Computed values

Within DFT-PBE, orthorhombic YNiAl3 in Pnma is found to have a maximum site-projected spin moment of 0.000 Bohr magnetons.